Computed values

Q: What does r2SCAN+D3(BJ) give for BiIr₂NbS₈ [Pmn2₁, no. 31]?
A: The a-axis lattice constant is 3.571 angstrom, the b is 12.05 angstrom, the length of lattice vector c is 11.48 angstrom, the crystal density is 6.341 g/cm3, the mean nearest-neighbour (NN) spacing is 2.415 angstrom and the shortest center-to-vertex distance in the S coordination polyhedron is 2.311 angstrom.

Q: What does GGA-PBE give for PdCs₂I₂F₄ [C2/m, monoclinic] ((010)-plane biaxial strain: +2.4%)?
A: The a-axis lattice constant is 11.14 angstrom, the b is 7.352 angstrom, the length of lattice vector c is 9.031 angstrom, the crystal density is 3.892 g/cm3, the mean nearest-neighbour (NN) spacing is 2.404 angstrom and the shortest center-to-vertex distance in the I coordination polyhedron is 2.869 angstrom.

Task: estimate the GGA-PBEsol result for Hg2STe [R3m].
Answer: a-axis lattice constant 4.384 angstrom, length of lattice vector c 21.59 angstrom, crystal density 7.775 g/cm3 and mean nearest-neighbour (NN) spacing 2.615 angstrom

Task: estimate the GGA-PBEsol result for trigonal LiCrPBr [P3m1].
Answer: a-axis lattice constant 3.519 angstrom, length of lattice vector c 6.475 angstrom, crystal density 4.059 g/cm3, mean nearest-neighbour (NN) spacing 2.506 angstrom, shortest center-to-vertex distance in the Li coordination polyhedron 2.596 angstrom and distance from Li to its farthest first-shell neighbor 2.803 angstrom

Task: estimate the DFT-LDA result for BaSrRu2O6 [Imm2] (+1% biaxial strain in the (001) plane).
Answer: a-axis lattice constant 5.563 angstrom, b 7.860 angstrom, length of lattice vector c 5.499 angstrom, crystal density 7.225 g/cm3, mean nearest-neighbour (NN) spacing 2.082 angstrom and shortest center-to-vertex distance in the Ru coordination polyhedron 1.963 angstrom

Q: What does GGA-PBEsol give for trigonal RuCo [P3m1] (+2% isotropic strain within the (0001) plane)?
A: The a-axis lattice constant is 2.667 angstrom, the length of lattice vector c is 15.93 angstrom, the crystal density is 10.84 g/cm3, the mean nearest-neighbour (NN) spacing is 2.495 angstrom, the shortest center-to-vertex distance in the Co coordination polyhedron is 2.422 angstrom and the distance from Co to its farthest first-shell neighbor is 2.667 angstrom.

When Ti2N (I41/amd) is measured, a = 4.149, c = 8.786 Å (δ). When Ti2N (P42/mnm) is measured, the density is 4.913 g/cm³ (X-ray density).
Q: What does GGA-PBEsol give for delta′-Ti2N [I41/amd]?
A: The a-axis lattice constant is 4.108 angstrom, the length of lattice vector c is 8.775 angstrom, the crystal density is 4.922 g/cm3, the mean nearest-neighbour (NN) spacing is 2.031 angstrom, the shortest center-to-vertex distance in the Ti coordination polyhedron is 2.031 angstrom and the distance from Ti to its farthest first-shell neighbor is 2.060 angstrom.

When Li2Si (C2/m) is measured, the density is 1.364 g/cm³.
Q: What does GGA-PBEsol give for Li2Si [R-3m]?
A: The a-axis lattice constant is 4.335 angstrom, the length of lattice vector c is 18.39 angstrom, the crystal density is 1.397 g/cm3, the mean nearest-neighbour (NN) spacing is 2.506 angstrom, the shortest center-to-vertex distance in the Li coordination polyhedron is 2.605 angstrom and the distance from Li to its farthest first-shell neighbor is 3.167 angstrom.

Task: estimate the PBE+D3(BJ) result for trigonal TiMoS$_2$Se$_2$ [P3m1] (-0.5% uniaxial deformation along [1$\bar{1}$00]).
Answer: a-axis lattice constant 3.274 angstrom, length of lattice vector c 12.19 angstrom, crystal density 5.349 g/cm3, mean nearest-neighbour (NN) spacing 2.448 angstrom, shortest center-to-vertex distance in the S coordination polyhedron 2.391 angstrom and distance from S to its farthest first-shell neighbor 2.417 angstrom

Q: What does GGA-PBEsol give for trigonal Sc$_3$YIn$_2$Ga$_3$N$_9$ [P31m]?
A: The a-axis lattice constant is 5.505 angstrom, the length of lattice vector c is 7.708 angstrom, the crystal density is 6.474 g/cm3, the mean nearest-neighbour (NN) spacing is 2.177 angstrom, the shortest center-to-vertex distance in the Ga coordination polyhedron is 2.072 angstrom and the distance from Ga to its farthest first-shell neighbor is 2.229 angstrom.

Task: estimate the GGA-PBEsol result for Cu2InGaO4 [P-3m1].
Answer: a-axis lattice constant 3.136 angstrom, length of lattice vector c 11.52 angstrom, crystal density 6.358 g/cm3 and mean nearest-neighbour (NN) spacing 1.895 angstrom

Task: estimate the GGA-PBEsol result for Hf2TiO6 [I4/mmm].
Answer: a-axis lattice constant 3.500 angstrom, length of lattice vector c 14.84 angstrom, crystal density 9.149 g/cm3 and mean nearest-neighbour (NN) spacing 2.134 angstrom

Task: estimate the GGA-PBE result for tetragonal NiIn$_2$ [I4/mcm].
Answer: a-axis lattice constant 6.458 angstrom, length of lattice vector c 5.508 angstrom, crystal density 8.337 g/cm3 and mean nearest-neighbour (NN) spacing 2.754 angstrom

Q: What does GGA-PBEsol give for TiGeSi2N4O2 [P1] (+2.4% uniaxial strain along [010])?
A: The a-axis lattice constant is 5.060 angstrom, the b is 5.558 angstrom, the length of lattice vector c is 5.403 angstrom, the crystal density is 3.280 g/cm3, the mean nearest-neighbour (NN) spacing is 1.722 angstrom and the shortest center-to-vertex distance in the O coordination polyhedron is 1.651 angstrom.

Q: What does rev-vdW-DF2 give for Mo3SnS8 [Pmm2]?
A: The a-axis lattice constant is 3.242 angstrom, the b is 12.12 angstrom, the length of lattice vector c is 5.837 angstrom, the crystal density is 4.802 g/cm3 and the mean nearest-neighbour (NN) spacing is 2.435 angstrom.

Task: estimate the GGA-PBE result for PdNiGeSi [Pmn21] (+0.5% biaxial strain in the (100) plane).
Answer: a-axis lattice constant 3.313 angstrom, b 5.756 angstrom, length of lattice vector c 6.076 angstrom, crystal density 7.620 g/cm3, mean nearest-neighbour (NN) spacing 2.410 angstrom and shortest center-to-vertex distance in the Pd coordination polyhedron 2.464 angstrom

Q: What does GGA-PBEsol give for Ag2TaNbO6 [R3] (+1.5% biaxial strain in the (0001) plane)?
A: The a-axis lattice constant is 5.561 angstrom, the length of lattice vector c is 13.60 angstrom, the crystal density is 8.011 g/cm3, the mean nearest-neighbour (NN) spacing is 2.030 angstrom, the shortest center-to-vertex distance in the Nb coordination polyhedron is 1.931 angstrom and the distance from Nb to its farthest first-shell neighbor is 2.072 angstrom.

Task: estimate the GGA-PBEsol result for orthorhombic ordered W$_{0.5}$Mo$_{0.5}$O$_3$ [Pmma] (Pmma ordering, 67% unlike pairs).
Answer: a-axis lattice constant 7.496 angstrom, b 3.768 angstrom, length of lattice vector c 7.897 angstrom, crystal density 5.595 g/cm3 and mean nearest-neighbour (NN) spacing 1.819 angstrom

Task: estimate the GGA-PBE result for orthorhombic GeSi$_2$O$_6$ [C222] (pressure: 12 GPa).
Answer: a-axis lattice constant 5.063 angstrom, crystal density 3.050 g/cm3, mean nearest-neighbour (NN) spacing 1.619 angstrom, shortest center-to-vertex distance in the Si coordination polyhedron 1.597 angstrom, distance from Si to its farthest first-shell neighbor 1.612 angstrom and ΔV/V -9.983 %

Task: estimate the PBE+U result for Ba₂Fe₃NdO₇ [Fmmm, no. 69].
Answer: a-axis lattice constant 7.776 angstrom, b 8.267 angstrom and length of lattice vector c 23.76 angstrom

Task: estimate the r2SCAN meta-GGA result for HgZn3Se2Te2 [Pm].
Answer: a-axis lattice constant 5.976 angstrom, b 4.231 angstrom, length of lattice vector c 8.545 angstrom, crystal density 6.224 g/cm3, mean nearest-neighbour (NN) spacing 2.538 angstrom and angle β between the conventional lattice vectors a and c 90.22 deg

Q: What does rVV10 give for hexagonal TiReTe$_4$ [P$\bar{6}$m2] (pressure: 0.5 GPa)?
A: The a-axis lattice constant is 3.737 angstrom, the length of lattice vector c is 13.51 angstrom, the crystal density is 7.566 g/cm3, the mean nearest-neighbour (NN) spacing is 2.774 angstrom and the mean Ti-site bond distance (CN = 6) is 2.804 angstrom.

In experiments on CsO4Cl (F-43m), a = 7.97 Å (cubic KClO4 type, form stable above about 220 C). In experiments on CsO4Cl (phase not stated), the density is 3.327 g/cm³ (277 K, orthorhombic).
Task: estimate the GGA-PBE result for cubic CsO$_4$Cl.
Answer: a-axis lattice constant 8.083 angstrom, crystal density 2.922 g/cm3, mean nearest-neighbour (NN) spacing 1.791 angstrom, shortest center-to-vertex distance in the Cs coordination polyhedron 3.412 angstrom and distance from Cs to its farthest first-shell neighbor 3.412 angstrom

Q: What does GGA-PBEsol give for monoclinic ordered SnS$_{1.25}$Se$_{0.75}$ [Cm] (-0.5% isotropic strain within the (001) plane)?
A: The a-axis lattice constant is 12.70 angstrom, the b is 7.514 angstrom, the length of lattice vector c is 7.374 angstrom, the crystal density is 4.990 g/cm3, the mean nearest-neighbour (NN) spacing is 2.606 angstrom and the shortest center-to-vertex distance in the Sn coordination polyhedron is 2.573 angstrom.

Task: estimate the GGA-PBEsol result for orthorhombic ordered Hf$_{0.5}$Ti$_{0.5}$Ge [Pmma] (-3.6% uniaxial deformation along [001]).
Answer: a-axis lattice constant 7.659 angstrom, b 3.810 angstrom, length of lattice vector c 4.556 angstrom, crystal density 9.283 g/cm3, mean nearest-neighbour (NN) spacing 2.701 angstrom and shortest center-to-vertex distance in the Ti coordination polyhedron 2.701 angstrom

Task: estimate the GGA-PBEsol result for orthorhombic MgHfTiO$_5$ [Amm2] (-3% isotropic strain within the (100) plane).
Answer: a-axis lattice constant 10.43 angstrom, b 3.740 angstrom, length of lattice vector c 9.696 angstrom, crystal density 5.807 g/cm3, mean nearest-neighbour (NN) spacing 1.918 angstrom and shortest center-to-vertex distance in the Ti coordination polyhedron 1.782 angstrom

Q: What does GGA-PBEsol give for rhombohedral CoNiGe$_4$ [R$\bar{3}$m] (+0.5% uniaxial deformation along [0001])?
A: The a-axis lattice constant is 3.965 angstrom, the length of lattice vector c is 19.58 angstrom, the crystal density is 7.624 g/cm3, the mean nearest-neighbour (NN) spacing is 2.420 angstrom, the shortest center-to-vertex distance in the Ni coordination polyhedron is 2.443 angstrom and the distance from Ni to its farthest first-shell neighbor is 2.474 angstrom.

Task: estimate the rev-vdW-DF2 result for monoclinic ordered Sn$_{0.375}$Ge$_{0.625}$Se$_{0.875}$Te$_{0.125}$ [Pm].
Answer: a-axis lattice constant 8.899 angstrom, b 4.042 angstrom, length of lattice vector c 11.38 angstrom, crystal density 5.676 g/cm3, mean nearest-neighbour (NN) spacing 2.649 angstrom and angle β between the conventional lattice vectors a and c 90.30 deg

Task: estimate the GGA-PBE result for orthorhombic TaZrCN [Pmm2] (pressure: 4 GPa).
Answer: a-axis lattice constant 2.884 angstrom, b 3.075 angstrom, length of lattice vector c 5.386 angstrom, crystal density 10.37 g/cm3, mean nearest-neighbour (NN) spacing 2.243 angstrom and mean Zr-site bond distance (CN = 6) 2.348 angstrom

Q: What does GGA-PBEsol give for orthorhombic MgTaSc$_2$ [Pmm2] (pressure: 8 GPa)?
A: The a-axis lattice constant is 2.918 angstrom, the b is 4.761 angstrom, the length of lattice vector c is 5.468 angstrom, the crystal density is 6.453 g/cm3, the mean nearest-neighbour (NN) spacing is 2.913 angstrom and the mean Ta-site bond distance (CN = 12) is 2.986 angstrom.

Task: estimate the GGA-PBE result for orthorhombic ordered In$_{0.75}$Ga$_{0.25}$P$_{0.25}$Sb$_{0.75}$ [Pmm2] (+3.6% uniaxial deformation along [001]).
Answer: a-axis lattice constant 4.435 angstrom, b 4.468 angstrom, length of lattice vector c 13.16 angstrom, crystal density 5.158 g/cm3, mean nearest-neighbour (NN) spacing 2.734 angstrom and shortest center-to-vertex distance in the In coordination polyhedron 2.663 angstrom

Task: estimate the r2SCAN+rVV10 result for monoclinic ordered W$_{0.5}$Mo$_{0.5}$Te$_{1.25}$S$_{0.25}$Se$_{0.5}$ [Cm] (-1.2% isotropic strain within the (100) plane).
Answer: a-axis lattice constant 28.42 angstrom, b 3.391 angstrom, length of lattice vector c 5.865 angstrom, crystal density 8.330 g/cm3, mean nearest-neighbour (NN) spacing 2.574 angstrom and shortest center-to-vertex distance in the Te coordination polyhedron 2.702 angstrom